Relaxed structures from a DFT study of Nb on Hf's site next to a vacancy of Hf in HfO2 (P21/c)

They can include metastable forms and reference structures, such as a clean host or a free molecule. Learned potentials proposed many of the starting structures, and made any amorphous part.

A periodic cell (Hf46NbO96, charge -3), relaxed in HSE06:
143
Lattice="-4.2463 10.3485 -5.2284 4.2463 10.3485 5.2284 11.134 -5.1742 -5.2284" pbc="T T T"
Hf 7.785 7.485 -8.824
O 6.048 6.559 -8.106
O 6.596 3.81 -7.887
O 6.681 9.128 -7.718
O 8.529 1.726 -7.03
O 3.378 6.896 -7.031
O 8.513 7.021 -7.034
Hf 5.164 2.872 -6.76
Hf -0.012 7.976 -6.758
Hf 5.188 7.879 -6.738
Hf 7.343 0.21 -6.327
Hf 2.21 5.395 -6.308
Hf 2.247 10.555 -6.315
Hf 7.344 10.577 -6.319
O 9.054 -0.896 -6.021
O 3.897 4.314 -6.031
O -1.183 9.472 -6.033
O 3.947 9.455 -6.019
O 9.094 9.553 -6.047
O 9.192 4.307 -5.939
O 10.91 -3.873 -5.393
O 5.769 1.264 -5.364
O 5.763 11.693 -5.35
O 10.894 1.331 -5.34
O 0.619 6.51 -5.345
O 10.882 6.482 -5.326
O 0.658 11.682 -5.35
O 10.89 11.705 -5.33
O 5.624 6.625 -5.169
O 6.108 3.711 -5.051
O 1.128 9.012 -5.113
O 6.298 9.066 -5.111
O 8.094 0.892 -4.447
O 2.916 6.025 -4.413
O -2.156 11.215 -4.441
O 2.963 11.223 -4.43
O 8.091 11.25 -4.424
Nb 9.594 4.951 -4.271
Hf 4.733 4.98 -4.19
O 8.19 6.058 -4.201
Hf 4.679 10.122 -4.162
Hf 9.798 -0.237 -4.125
Hf -0.455 10.129 -4.141
Hf 9.802 10.133 -4.138
Hf 9.819 15.326 -4.111
Hf 6.86 2.353 -3.734
Hf 12.018 2.401 -3.704
Hf 1.779 7.532 -3.7
Hf 6.853 7.549 -3.714
Hf 12.004 7.521 -3.701
Hf 1.761 12.723 -3.695
Hf 6.908 12.732 -3.686
Hf 11.995 12.773 -3.679
O 8.567 -1.659 -3.393
O 3.487 3.48 -3.398
O 8.617 3.478 -3.445
O -1.617 8.628 -3.409
O 3.491 8.631 -3.407
O 8.612 8.638 -3.431
O -1.613 13.828 -3.449
O 3.489 13.801 -3.427
O 8.511 13.899 -3.386
O 5.326 1.257 -2.743
O 10.448 1.273 -2.735
O 0.211 6.415 -2.724
O 5.318 6.416 -2.66
O 10.464 6.41 -2.743
O 0.204 11.597 -2.729
O 5.327 11.6 -2.732
O 10.463 11.56 -2.719
O 5.32 16.783 -2.737
O 5.791 -1.245 -2.499
O 0.681 3.91 -2.487
O 5.825 3.921 -2.479
O 10.901 3.918 -2.522
O 0.687 9.092 -2.504
O 5.806 9.088 -2.514
O 10.936 9.066 -2.495
O 0.702 14.28 -2.508
O 5.774 14.274 -2.495
O 2.534 1.714 -1.822
O 7.652 1.715 -1.823
O 12.761 1.748 -1.811
O 2.507 6.896 -1.796
O 7.602 6.928 -1.772
O 12.783 6.864 -1.827
O 2.515 12.056 -1.821
O 7.655 12.066 -1.815
O 2.51 17.235 -1.809
Hf -0.884 2.791 -1.515
Hf 4.24 2.821 -1.536
Hf 9.37 2.808 -1.531
Hf -0.872 7.972 -1.521
Hf 4.234 7.972 -1.523
Hf 9.353 7.953 -1.547
Hf -0.962 13.128 -1.543
Hf 4.223 13.147 -1.531
Hf 1.336 0.222 -1.095
Hf 1.329 5.376 -1.065
Hf 6.451 5.397 -1.077
Hf 11.575 5.384 -1.107
Hf 1.315 10.554 -1.07
Hf 6.48 10.577 -1.103
Hf 1.314 15.734 -1.067
O 3.061 4.316 -0.8
O 8.173 4.305 -0.813
O 13.29 4.29 -0.792
O 3.065 9.488 -0.808
O 8.18 9.469 -0.809
O 3.041 14.643 -0.802
O 4.883 6.519 -0.085
O 9.986 6.489 -0.133
O 4.904 11.682 -0.13
O 0.23 3.836 0.127
O 5.363 3.848 0.118
O 10.476 3.841 0.105
O 0.33 9.01 0.112
O 5.375 9.018 0.104
O 10.488 8.991 0.108
O 0.24 14.192 0.135
O 5.346 14.189 0.118
O 0.267 19.38 0.058
O 7.193 6.036 0.82
O 2.075 6.061 0.81
O 12.297 6.059 0.773
O 2.104 11.247 0.781
O 7.209 11.221 0.793
O 2.068 16.385 0.808
Hf 3.795 4.963 1.103
Hf 8.92 4.962 1.082
Hf 3.807 10.143 1.071
Hf 8.93 10.125 1.07
Hf 3.769 15.303 1.092
Hf 6.014 7.547 1.535
Hf 11.168 7.545 1.532
Hf 6.044 12.737 1.526
O 7.733 8.63 1.806
O 2.623 8.655 1.814
O 2.607 13.805 1.824
O 4.439 6.44 2.518
O 4.468 11.609 2.477
O 4.938 9.1 2.705
Hf 3.353 7.997 3.705

A periodic cell (Hf46NbO96, charge -3), relaxed in DD-r2SCAN (22% exact exchange):
143
Lattice="-4.2408 10.328 -5.2028 4.2408 10.328 5.2028 11.0645 -5.164 -5.2028" pbc="T T T"
Hf 7.716 7.471 -8.781
O 5.989 6.542 -8.06
O 6.548 3.809 -7.846
O 6.628 9.113 -7.688
O 8.452 1.742 -6.978
O 3.326 6.901 -6.982
O 8.427 7.033 -6.974
Hf 5.122 2.863 -6.727
Hf 5.141 7.865 -6.705
Hf -0.031 7.957 -6.724
Hf 7.286 0.206 -6.297
Hf 2.179 5.381 -6.277
Hf 2.213 10.53 -6.285
Hf 7.288 10.553 -6.29
O 9.006 -0.873 -6.011
O 3.873 4.322 -6.019
O -1.182 9.472 -6.021
O 3.919 9.454 -6.004
O 9.049 9.559 -6.039
O 9.143 4.324 -5.927
O 10.835 -3.864 -5.36
O 5.718 1.265 -5.334
O 10.817 1.329 -5.309
O 0.593 6.499 -5.313
O 10.804 6.47 -5.292
O 0.63 11.66 -5.318
O 5.711 11.671 -5.318
O 10.815 11.683 -5.299
O 5.576 6.615 -5.146
O 1.112 8.991 -5.094
O 6.255 9.046 -5.092
O 6.073 3.704 -5.032
O 8.026 0.869 -4.409
O 2.878 5.996 -4.376
O -2.172 11.174 -4.402
O 2.919 11.182 -4.39
O 8.022 11.204 -4.384
Nb 9.536 4.943 -4.247
Hf 4.703 4.972 -4.173
Hf 9.739 -0.233 -4.105
O 8.105 6.011 -4.146
Hf -0.464 10.112 -4.12
Hf 4.643 10.106 -4.14
Hf 9.742 10.117 -4.118
Hf 9.76 15.298 -4.09
Hf 6.814 2.351 -3.717
Hf 11.946 2.397 -3.686
Hf 1.758 7.519 -3.681
Hf 6.807 7.537 -3.699
Hf 11.933 7.51 -3.684
Hf 1.738 12.701 -3.677
Hf 6.859 12.709 -3.669
Hf 11.925 12.751 -3.662
O 8.525 -1.672 -3.395
O 8.582 3.441 -3.447
O 3.472 3.456 -3.398
O -1.606 8.591 -3.41
O 3.475 8.596 -3.405
O 8.574 8.597 -3.437
O -1.599 13.771 -3.449
O 3.474 13.754 -3.427
O 8.476 13.847 -3.392
O 5.284 1.252 -2.724
O 10.382 1.268 -2.716
O 0.194 6.4 -2.705
O 10.395 6.397 -2.728
O 10.396 11.539 -2.703
O 0.186 11.572 -2.708
O 5.283 11.575 -2.713
O 5.277 16.747 -2.718
O 5.278 6.401 -2.646
O 5.759 -1.242 -2.492
O 0.674 3.904 -2.48
O 5.795 3.914 -2.473
O 10.843 3.916 -2.518
O 0.682 9.076 -2.497
O 5.774 9.073 -2.507
O 10.879 9.053 -2.489
O 5.744 14.247 -2.488
O 0.695 14.253 -2.499
O 2.502 1.73 -1.797
O 7.594 1.729 -1.796
O 12.676 1.768 -1.782
O 2.475 6.9 -1.769
O 12.697 6.872 -1.8
O 2.481 12.052 -1.793
O 7.596 12.062 -1.789
O 2.477 17.22 -1.783
O 7.542 6.94 -1.741
Hf -0.884 2.782 -1.507
Hf 4.216 2.813 -1.528
Hf 9.319 2.798 -1.524
Hf 9.302 7.935 -1.539
Hf -0.875 7.956 -1.512
Hf 4.209 7.953 -1.515
Hf -0.964 13.097 -1.532
Hf 4.199 13.118 -1.523
Hf 1.324 0.219 -1.09
Hf 1.316 5.361 -1.06
Hf 6.414 5.384 -1.074
Hf 11.512 5.37 -1.102
Hf 1.303 10.529 -1.065
Hf 6.442 10.553 -1.098
Hf 1.301 15.7 -1.063
O 3.054 4.326 -0.812
O 8.143 4.317 -0.828
O 13.236 4.304 -0.808
O 3.06 9.488 -0.822
O 8.151 9.472 -0.825
O 3.036 14.635 -0.816
O 4.85 6.507 -0.08
O 9.931 6.48 -0.127
O 4.872 11.661 -0.124
O 0.235 3.823 0.123
O 5.342 3.838 0.112
O 10.429 3.832 0.099
O 0.333 8.985 0.107
O 5.354 8.998 0.098
O 10.442 8.972 0.101
O 0.242 14.159 0.127
O 5.325 14.159 0.112
O 0.27 19.339 0.054
O 2.05 6.025 0.826
O 7.145 6.003 0.833
O 12.225 6.027 0.786
O 2.08 11.203 0.796
O 7.161 11.179 0.807
O 2.044 16.332 0.823
Hf 3.778 4.953 1.1
Hf 8.88 4.954 1.077
Hf 3.792 10.125 1.067
Hf 8.889 10.108 1.065
Hf 3.754 15.276 1.088
Hf 5.986 7.534 1.526
Hf 11.114 7.533 1.523
Hf 6.016 12.715 1.518
O 2.629 8.615 1.786
O 7.713 8.592 1.779
O 2.612 13.757 1.797
O 4.417 6.424 2.51
O 4.445 11.585 2.47
O 4.926 9.085 2.687
Hf 3.348 7.978 3.687

A periodic cell (Hf46NbO96, charge -3), relaxed in r2SCAN:
143
Lattice="-4.2421 10.3633 -5.2226 4.2421 10.3633 5.2226 11.0983 -5.1817 -5.2226" pbc="T T T"
Hf 7.748 7.492 -8.814
O 6.015 6.56 -8.087
O 6.581 3.825 -7.87
O 6.66 9.143 -7.714
O 8.483 1.75 -7.002
O 3.347 6.926 -7.006
O 8.459 7.051 -7
Hf 5.147 2.877 -6.751
Hf 5.167 7.894 -6.729
Hf -0.019 7.988 -6.748
Hf 7.311 0.212 -6.323
Hf 2.193 5.405 -6.302
Hf 2.227 10.57 -6.31
Hf 7.312 10.593 -6.315
O 9.076 9.59 -6.063
O 9.035 -0.875 -6.037
O 3.892 4.338 -6.045
O 9.169 4.339 -5.96
O -1.177 9.505 -6.046
O 3.936 9.486 -6.03
O 10.864 -3.876 -5.381
O 5.735 1.272 -5.356
O 10.847 1.335 -5.331
O 0.6 6.522 -5.336
O 10.838 6.497 -5.317
O 0.637 11.701 -5.34
O 5.729 11.711 -5.34
O 10.844 11.725 -5.32
O 5.594 6.634 -5.17
O 6.104 3.72 -5.052
O 1.126 9.021 -5.111
O 6.281 9.075 -5.111
O 8.052 0.871 -4.424
O 2.895 6.016 -4.391
O -2.169 11.211 -4.415
O 2.934 11.219 -4.404
O 8.049 11.242 -4.399
Nb 9.566 4.954 -4.258
Hf 4.723 4.985 -4.186
O 8.122 6.036 -4.167
Hf 4.661 10.135 -4.155
Hf 9.769 -0.239 -4.119
Hf -0.456 10.142 -4.135
Hf 9.773 10.146 -4.133
Hf 9.792 15.347 -4.103
Hf 6.831 2.352 -3.732
Hf 11.978 2.4 -3.702
Hf 1.766 7.539 -3.697
Hf 11.965 7.532 -3.701
Hf 6.826 7.56 -3.714
Hf 1.746 12.74 -3.693
Hf 6.881 12.747 -3.685
Hf 11.956 12.791 -3.678
O 8.602 3.449 -3.461
O 8.598 8.626 -3.451
O -1.6 13.82 -3.464
O 8.55 -1.68 -3.412
O 3.484 3.467 -3.414
O -1.606 8.62 -3.426
O 3.487 8.624 -3.421
O 3.486 13.801 -3.443
O 8.501 13.894 -3.407
O 5.296 1.256 -2.737
O 10.406 1.271 -2.728
O 0.196 6.421 -2.718
O 5.29 6.423 -2.658
O 10.421 6.419 -2.741
O 0.188 11.612 -2.722
O 5.296 11.614 -2.726
O 10.419 11.578 -2.715
O 5.29 16.804 -2.731
O 5.78 -1.245 -2.5
O 0.684 3.918 -2.487
O 5.815 3.929 -2.482
O 10.874 3.929 -2.525
O 0.691 9.108 -2.504
O 5.795 9.105 -2.514
O 10.912 9.085 -2.496
O 0.705 14.303 -2.508
O 5.765 14.297 -2.495
O 2.512 1.737 -1.8
O 7.615 1.735 -1.8
O 12.709 1.774 -1.786
O 2.485 6.923 -1.774
O 12.731 6.897 -1.804
O 2.492 12.094 -1.798
O 7.619 12.104 -1.794
O 2.488 17.279 -1.788
O 7.566 6.962 -1.747
Hf -0.881 2.796 -1.51
Hf 4.229 2.827 -1.533
Hf 9.344 2.81 -1.526
Hf -0.873 7.988 -1.516
Hf 4.222 7.986 -1.519
Hf 9.328 7.968 -1.543
Hf -0.963 13.146 -1.538
Hf 4.213 13.168 -1.527
Hf 1.327 0.224 -1.096
Hf 1.318 5.385 -1.066
Hf 6.429 5.407 -1.08
Hf 11.539 5.394 -1.108
Hf 1.306 10.571 -1.072
Hf 6.457 10.596 -1.104
Hf 1.304 15.758 -1.069
O 3.061 4.34 -0.817
O 8.162 4.332 -0.834
O 13.266 4.319 -0.813
O 3.067 9.521 -0.827
O 8.168 9.504 -0.83
O 3.043 14.685 -0.821
O 4.858 6.529 -0.083
O 9.951 6.503 -0.131
O 4.88 11.702 -0.126
O 0.238 3.835 0.127
O 10.457 3.844 0.101
O 5.358 3.851 0.114
O 0.338 9.016 0.109
O 5.369 9.028 0.101
O 10.468 9.003 0.104
O 0.246 14.209 0.13
O 5.341 14.207 0.115
O 0.274 19.406 0.058
O 2.056 6.046 0.832
O 7.162 6.024 0.838
O 12.253 6.046 0.793
O 2.085 11.241 0.802
O 7.177 11.218 0.812
O 2.049 16.388 0.828
Hf 3.788 4.966 1.105
Hf 8.9 4.966 1.083
Hf 8.908 10.137 1.071
Hf 3.801 10.155 1.073
Hf 3.762 15.324 1.094
Hf 5.996 7.555 1.531
Hf 11.135 7.553 1.527
Hf 6.026 12.755 1.522
O 2.63 8.644 1.791
O 7.726 8.621 1.783
O 2.614 13.804 1.802
O 4.419 6.446 2.518
O 4.448 11.623 2.478
O 4.937 9.116 2.701
Hf 3.35 8.01 3.703
